Sn3GaIn2Ag2 (C222) by r²SCAN → density of states within about 0.4 eV of the Fermi level 0.347 states/eV per atom
CoMn3, (0001)-oriented film, roughly 8 Å in thickness, outermost Co sites occupied by Ru by HSE → work function 5.11 eV